{"formula": "hcp Ru(0001)/3.5 B atoms per nm²/hcp Ru(0001) junction", "case": "bottom-to-top order, close-packed directions parallel", "xc": "PBEsol + Landauer transport", "remark": "the same calculation in r2SCAN missed its lab check on sharp joins of pure metals; an idealized interface", "areal resistance [fΩ m²]": 0.394, "⟨R⟩, average electron reflection probability [%]": 40.0, "specific Landauer conductance (per unit area) [×10¹⁵ S/m²]": 1.015}
{"formula": "gaseous [InMe2(NEt2)]2", "xc": "PBE0-D3(BJ)", "d(In-C), centre to ligand [Å]": 2.163, "d(In-N), centre to ligand [Å]": 2.245, "IAO net atomic charge on the central indium atom [e]": 0.92, "central-atom In charge from Bader charge analysis [e]": 1.38, "interatomic distance between the two central atoms [Å]": 3.280}